Computed values

MACE-MPA-0 (machine-learned potential) run on Ti3NbGa2N2 (space group No. 156) finished: formation energy per atom = -1.12 eV per atom
PET-MAD-S 1.6 (machine-learned potential) run on Ba2Zn2SiAl (space group No. 187) finished: formation energy per atom = -0.33 eV per atom